Relaxed structures from a DFT study of CH2CH2OH adsorbed on Ru(0001) precovered with 5.9 CH3 per nm²

They can include metastable forms and reference structures, such as a clean host or a free molecule. Learned potentials proposed many of the starting structures, and made any amorphous part.

A slab (C8H23ORu64), relaxed in rev-vdW-DF2 with the first 32 atoms held:
96
Lattice="10.8425 0 0 -5.4212 9.3898 0 0 0 22.5" pbc="T T F"
Ru 0 1.565 6
Ru 2.711 1.565 6
Ru 5.421 1.565 6
Ru 8.132 1.565 6
Ru -1.355 3.912 6
Ru 1.355 3.912 6
Ru 4.066 3.912 6
Ru 6.777 3.912 6
Ru -2.711 6.26 6
Ru 0 6.26 6
Ru 2.711 6.26 6
Ru 5.421 6.26 6
Ru -4.066 8.607 6
Ru -1.355 8.607 6
Ru 1.355 8.607 6
Ru 4.066 8.607 6
Ru 1.355 0.783 8.138
Ru 4.066 0.783 8.138
Ru 6.777 0.783 8.138
Ru 9.487 0.783 8.138
Ru 0 3.13 8.138
Ru 2.711 3.13 8.138
Ru 5.421 3.13 8.138
Ru 8.132 3.13 8.138
Ru -1.355 5.477 8.138
Ru 1.355 5.477 8.138
Ru 4.066 5.477 8.138
Ru 6.777 5.477 8.138
Ru -2.711 7.825 8.138
Ru 0 7.825 8.138
Ru 2.711 7.825 8.138
Ru 5.421 7.825 8.138
Ru -0.005 1.549 10.27
Ru 2.717 1.559 10.255
Ru 5.423 1.576 10.273
Ru 8.148 1.562 10.283
Ru -1.349 3.912 10.271
Ru 1.364 3.921 10.267
Ru 4.081 3.9 10.254
Ru 6.771 3.904 10.281
Ru 0.014 6.245 10.262
Ru -2.705 6.263 10.251
Ru 2.702 6.251 10.265
Ru 5.432 6.251 10.257
Ru -4.055 8.608 10.252
Ru -1.363 8.605 10.271
Ru 1.363 8.603 10.254
Ru 4.075 8.62 10.266
Ru 1.369 0.807 12.331
Ru 4.097 0.752 12.336
Ru 6.748 0.756 12.314
Ru 0.045 3.107 12.319
Ru 2.692 3.102 12.311
Ru 8.141 3.122 12.341
Ru -1.378 5.511 12.326
Ru 4.072 5.509 12.304
Ru 6.813 5.497 12.327
Ru -2.724 7.792 12.344
Ru 2.754 7.801 12.32
Ru 5.394 7.808 12.32
Ru 0.004 7.856 12.309
Ru 9.458 0.799 12.405
Ru 5.389 3.163 12.392
Ru 1.327 5.492 12.381
C 1.429 2.303 14.026
C 4.115 7.003 14.037
C -2.708 6.275 14.069
C -0.04 9.335 14.055
H 0.537 2.853 14.415
H 4.479 0.472 14.469
H 6.272 0.461 14.489
H 1.393 1.271 14.468
H 2.313 2.806 14.484
O 8.134 3.119 14.54
C 1.192 5.55 14.529
H -1.817 5.749 14.493
H 7.245 5.76 14.505
H 4.128 5.968 14.461
H -2.707 7.31 14.502
H 3.223 7.502 14.486
H 5.013 7.527 14.461
H -0.057 8.31 14.5
C 9.207 0.857 14.569
C 5.202 3.343 14.553
H 7.188 2.964 14.747
H 8.398 0.152 14.823
H 4.161 3.465 14.887
H 2.062 5.019 14.948
H 0.28 5.057 14.903
H 1.203 6.579 14.921
H 10.138 0.417 14.968
H 5.745 4.215 14.958
H 5.557 2.427 15.067
C 8.965 2.17 15.28
H -0.945 2.716 15.47
H 8.467 2.03 16.258

A slab (C8H23ORu64), relaxed in rev-vdW-DF2 with the first 32 atoms held:
96
Lattice="10.8425 0 0 -5.4212 9.3898 0 0 0 22.5" pbc="T T F"
Ru 0 1.565 6
Ru 2.711 1.565 6
Ru 5.421 1.565 6
Ru 8.132 1.565 6
Ru -1.355 3.912 6
Ru 1.355 3.912 6
Ru 4.066 3.912 6
Ru 6.777 3.912 6
Ru -2.711 6.26 6
Ru 0 6.26 6
Ru 2.711 6.26 6
Ru 5.421 6.26 6
Ru -4.066 8.607 6
Ru -1.355 8.607 6
Ru 1.355 8.607 6
Ru 4.066 8.607 6
Ru 1.355 0.783 8.138
Ru 4.066 0.783 8.138
Ru 6.777 0.783 8.138
Ru 9.487 0.783 8.138
Ru 0 3.13 8.138
Ru 2.711 3.13 8.138
Ru 5.421 3.13 8.138
Ru 8.132 3.13 8.138
Ru -1.355 5.477 8.138
Ru 1.355 5.477 8.138
Ru 4.066 5.477 8.138
Ru 6.777 5.477 8.138
Ru -2.711 7.825 8.138
Ru 0 7.825 8.138
Ru 2.711 7.825 8.138
Ru 5.421 7.825 8.138
Ru -0.005 1.549 10.27
Ru 2.717 1.559 10.254
Ru 5.423 1.576 10.273
Ru 8.148 1.562 10.283
Ru -1.349 3.912 10.271
Ru 1.364 3.921 10.266
Ru 4.081 3.9 10.254
Ru 6.771 3.904 10.28
Ru 0.014 6.245 10.262
Ru -2.705 6.263 10.251
Ru 2.702 6.251 10.265
Ru 5.432 6.251 10.257
Ru -4.055 8.608 10.252
Ru -1.363 8.606 10.271
Ru 1.363 8.604 10.254
Ru 4.075 8.621 10.267
Ru 1.369 0.807 12.331
Ru 4.096 0.753 12.336
Ru 6.748 0.757 12.314
Ru 0.044 3.107 12.319
Ru 2.691 3.102 12.31
Ru 8.14 3.123 12.341
Ru -1.378 5.511 12.326
Ru 4.072 5.509 12.304
Ru 6.813 5.497 12.326
Ru -2.724 7.792 12.344
Ru 2.754 7.801 12.32
Ru 5.394 7.809 12.32
Ru 0.004 7.856 12.309
Ru 9.458 0.8 12.405
Ru 5.388 3.163 12.391
Ru 1.327 5.492 12.381
C 1.429 2.303 14.025
C 4.114 7.005 14.037
C -2.707 6.276 14.069
C -0.04 9.335 14.055
H 0.537 2.852 14.415
H 4.479 0.473 14.47
H 6.272 0.462 14.488
H 1.393 1.271 14.467
H 2.312 2.805 14.484
O 8.131 3.12 14.54
C 1.193 5.55 14.529
H -1.816 5.75 14.492
H 7.245 5.761 14.506
H 4.127 5.97 14.46
H -2.706 7.312 14.502
H 3.222 7.505 14.485
H 5.012 7.53 14.461
H -0.057 8.311 14.501
C 9.207 0.861 14.569
C 5.199 3.346 14.552
H 8.398 0.156 14.824
H 7.186 2.967 14.752
H 4.16 3.474 14.887
H 2.064 5.02 14.948
H 0.282 5.057 14.904
H 1.204 6.579 14.922
H 10.138 0.42 14.968
H 5.746 4.216 14.956
H 5.55 2.429 15.067
C 8.965 2.174 15.281
H -0.945 2.721 15.468
H 8.467 2.034 16.259

A slab (C8H23ORu64), relaxed in rev-vdW-DF2 with the first 32 atoms held:
96
Lattice="10.8425 0 0 -5.4212 9.3898 0 0 0 22.5" pbc="T T F"
Ru 0 1.565 6
Ru 2.711 1.565 6
Ru 5.421 1.565 6
Ru 8.132 1.565 6
Ru -1.355 3.912 6
Ru 1.355 3.912 6
Ru 4.066 3.912 6
Ru 6.777 3.912 6
Ru -2.711 6.26 6
Ru 0 6.26 6
Ru 2.711 6.26 6
Ru 5.421 6.26 6
Ru -4.066 8.607 6
Ru -1.355 8.607 6
Ru 1.355 8.607 6
Ru 4.066 8.607 6
Ru 1.355 0.783 8.138
Ru 4.066 0.783 8.138
Ru 6.777 0.783 8.138
Ru 9.487 0.783 8.138
Ru 0 3.13 8.138
Ru 2.711 3.13 8.138
Ru 5.421 3.13 8.138
Ru 8.132 3.13 8.138
Ru -1.355 5.477 8.138
Ru 1.355 5.477 8.138
Ru 4.066 5.477 8.138
Ru 6.777 5.477 8.138
Ru -2.711 7.825 8.138
Ru 0 7.825 8.138
Ru 2.711 7.825 8.138
Ru 5.421 7.825 8.138
Ru 2.719 1.563 10.248
Ru -0.012 1.56 10.268
Ru 5.428 1.579 10.27
Ru 8.145 1.555 10.26
Ru -1.351 3.91 10.255
Ru 1.36 3.917 10.27
Ru 4.087 3.911 10.252
Ru 6.769 3.903 10.268
Ru 2.721 6.245 10.28
Ru -2.693 6.272 10.27
Ru 0.006 6.254 10.257
Ru 5.421 6.25 10.262
Ru -4.046 8.602 10.269
Ru -1.354 8.594 10.261
Ru 1.367 8.601 10.271
Ru 4.069 8.621 10.28
Ru 1.36 0.827 12.313
Ru 4.104 0.757 12.319
Ru 6.749 0.77 12.321
Ru 0.036 3.107 12.321
Ru 2.692 3.116 12.306
Ru 8.14 3.159 12.32
Ru -1.384 5.456 12.332
Ru 1.341 5.468 12.332
Ru 6.816 5.453 12.322
Ru 2.728 7.789 12.337
Ru 5.453 7.844 12.293
Ru -0.005 7.857 12.34
Ru 9.466 0.777 12.387
Ru 5.391 3.157 12.39
Ru 4.043 5.53 12.362
Ru -2.746 7.847 12.383
C 1.37 2.384 14.041
C -2.661 4.661 14.039
C -0.027 9.378 14.038
C 3.575 6.544 14.247
H 3.154 7.616 14.262
H 4.49 0.506 14.454
H 6.28 0.492 14.495
C 9.408 0.71 14.541
H 1.335 1.369 14.501
H 0.494 2.947 14.46
H 2.274 2.893 14.46
C 5.297 3.218 14.538
H 8.178 3.625 14.465
H -1.757 5.168 14.472
H 7.293 5.181 14.474
C -3.169 7.944 14.492
H -0.068 8.34 14.472
O 1.353 5.514 14.595
H 0.826 6.34 14.651
H 4.547 6.7 14.753
H -4.202 7.667 14.778
H 10.218 0.065 14.921
H 8.454 0.325 14.933
H 4.402 2.711 14.933
H 6.182 2.703 14.945
H 5.299 4.253 14.913
H -2.973 8.945 14.905
H 9.553 1.722 14.952
H -2.49 7.229 14.986
C 2.668 5.757 15.178
H 3.086 4.764 15.388
H 2.502 6.275 16.142

A slab (C8H23ORu64), relaxed in rev-vdW-DF2 with the first 32 atoms held:
96
Lattice="10.8425 0 0 -5.4212 9.3898 0 0 0 22.5" pbc="T T F"
Ru 0 1.565 6
Ru 2.711 1.565 6
Ru 5.421 1.565 6
Ru 8.132 1.565 6
Ru -1.355 3.912 6
Ru 1.355 3.912 6
Ru 4.066 3.912 6
Ru 6.777 3.912 6
Ru -2.711 6.26 6
Ru 0 6.26 6
Ru 2.711 6.26 6
Ru 5.421 6.26 6
Ru -4.066 8.607 6
Ru -1.355 8.607 6
Ru 1.355 8.607 6
Ru 4.066 8.607 6
Ru 1.355 0.783 8.138
Ru 4.066 0.783 8.138
Ru 6.777 0.783 8.138
Ru 9.487 0.783 8.138
Ru 0 3.13 8.138
Ru 2.711 3.13 8.138
Ru 5.421 3.13 8.138
Ru 8.132 3.13 8.138
Ru -1.355 5.477 8.138
Ru 1.355 5.477 8.138
Ru 4.066 5.477 8.138
Ru 6.777 5.477 8.138
Ru -2.711 7.825 8.138
Ru 0 7.825 8.138
Ru 2.711 7.825 8.138
Ru 5.421 7.825 8.138
Ru 0.014 1.563 10.263
Ru 2.711 1.579 10.258
Ru 5.429 1.567 10.258
Ru 8.132 1.561 10.26
Ru -1.355 3.922 10.269
Ru 1.371 3.913 10.28
Ru 4.062 3.897 10.272
Ru 6.786 3.903 10.255
Ru 0.005 6.245 10.278
Ru -2.685 6.252 10.263
Ru 2.707 6.265 10.278
Ru 5.422 6.263 10.262
Ru -4.059 8.603 10.252
Ru -1.356 8.597 10.263
Ru 1.378 8.603 10.269
Ru 4.06 8.596 10.259
Ru 1.368 0.739 12.325
Ru 4.103 0.774 12.306
Ru 6.736 0.767 12.336
Ru 9.484 0.815 12.314
Ru -0.03 3.107 12.314
Ru 8.163 3.091 12.339
Ru 5.443 3.17 12.335
Ru 4.101 5.457 12.312
Ru 6.756 5.455 12.303
Ru -2.752 7.831 12.33
Ru 0.002 7.855 12.31
Ru 5.452 7.855 12.321
Ru 2.704 3.077 12.39
Ru -1.382 5.502 12.379
Ru 1.368 5.486 12.358
Ru 2.735 7.808 12.385
C 5.387 0.052 14.041
C 9.47 2.305 14.052
C 5.472 4.711 14.051
C -4.064 8.612 14.083
H -0.053 8.389 14.419
H 1.344 0.255 14.51
H 6.293 0.537 14.491
H 4.508 0.556 14.506
H 9.493 1.274 14.491
H -0.486 2.847 14.467
C 2.644 2.812 14.55
H 8.571 2.809 14.494
H 5.485 3.68 14.493
H 4.564 5.219 14.463
H 6.347 5.249 14.491
O 1.549 5.511 14.541
C -1.543 5.619 14.524
H -3.171 8.102 14.52
H 5.888 8.094 14.512
C 2.878 7.635 14.552
H 2.177 4.788 14.743
H 3.912 7.345 14.805
H 2.997 1.822 14.873
H -2.458 5.139 14.903
H -0.67 5.092 14.934
H -1.527 6.654 14.901
H 2.743 8.658 14.945
H 1.627 2.92 14.964
H 3.318 3.525 15.066
C 1.905 6.723 15.273
H 0.944 7.219 15.461
H 2.294 6.383 16.251

A slab (C8H23ORu64), relaxed in rev-vdW-DF2 with the first 32 atoms held:
96
Lattice="10.8425 0 0 -5.4212 9.3898 0 0 0 22.5" pbc="T T F"
Ru 0 1.565 6
Ru 2.711 1.565 6
Ru 5.421 1.565 6
Ru 8.132 1.565 6
Ru -1.355 3.912 6
Ru 1.355 3.912 6
Ru 4.066 3.912 6
Ru 6.777 3.912 6
Ru -2.711 6.26 6
Ru 0 6.26 6
Ru 2.711 6.26 6
Ru 5.421 6.26 6
Ru -4.066 8.607 6
Ru -1.355 8.607 6
Ru 1.355 8.607 6
Ru 4.066 8.607 6
Ru 1.355 0.783 8.138
Ru 4.066 0.783 8.138
Ru 6.777 0.783 8.138
Ru 9.487 0.783 8.138
Ru 0 3.13 8.138
Ru 2.711 3.13 8.138
Ru 5.421 3.13 8.138
Ru 8.132 3.13 8.138
Ru -1.355 5.477 8.138
Ru 1.355 5.477 8.138
Ru 4.066 5.477 8.138
Ru 6.777 5.477 8.138
Ru -2.711 7.825 8.138
Ru 0 7.825 8.138
Ru 2.711 7.825 8.138
Ru 5.421 7.825 8.138
Ru 4.058 3.912 10.249
Ru -4.06 8.596 10.244
Ru 5.421 1.544 10.268
Ru 8.131 1.548 10.28
Ru 0.006 1.565 10.273
Ru 2.727 1.567 10.272
Ru -1.353 3.916 10.289
Ru 1.368 3.909 10.262
Ru 6.792 3.91 10.256
Ru -0.008 6.248 10.269
Ru -2.691 6.251 10.269
Ru 2.715 6.261 10.253
Ru 5.414 6.261 10.263
Ru -1.357 8.608 10.267
Ru 1.356 8.619 10.258
Ru 4.068 8.601 10.259
Ru 1.377 0.724 12.308
Ru 9.499 0.758 12.327
Ru 8.129 3.097 12.335
Ru 0.041 3.156 12.338
Ru 5.385 3.169 12.287
Ru 1.362 5.537 12.317
Ru 4.088 5.459 12.331
Ru 6.738 5.454 12.309
Ru -2.75 7.829 12.333
Ru 0.032 7.827 12.322
Ru 2.686 7.817 12.325
Ru 5.439 7.829 12.319
Ru 4.08 0.779 12.392
Ru 6.824 0.857 12.382
Ru 2.644 3.126 12.363
Ru -1.377 5.476 12.391
C 1.387 7.065 14.041
C 5.364 4.749 14.059
C -4.137 8.496 14.061
C 1.559 3.077 14.242
C 7.35 1.843 14.269
H 7.75 2.926 14.273
H 0.422 3.239 14.315
H 2.303 7.574 14.449
H 1.267 0.115 14.524
C 4.181 0.797 14.547
H 5.323 3.742 14.526
H 4.474 5.307 14.464
H 6.261 5.268 14.484
C -1.503 5.526 14.546
H 1.374 6.052 14.507
H 0.503 7.609 14.463
H -3.263 7.952 14.496
H 5.788 7.976 14.451
O 9.582 0.852 14.591
H -0.762 1.694 14.642
H 6.382 1.967 14.777
H 1.762 2.151 14.799
H 1.944 3.93 14.826
H 5.055 0.237 14.913
H 4.253 1.833 14.915
H -2.395 5.01 14.932
H -1.531 6.567 14.908
H 3.284 0.348 14.994
H -0.617 5.041 14.986
C 8.276 1.078 15.191
H 7.874 0.08 15.416
H 8.448 1.603 16.15
